Calculated properties

formula  method  remark  E_m(Mg_i) along [10-1-1], interstitial or interstitialcy [eV]
boundary diffusion of Mg in hcp Ru along the (10-12)[1-210] symmetric tilt boundary  RPBE  the same calculation in r2SCAN missed its lab check; may depend on the cell's width  2.89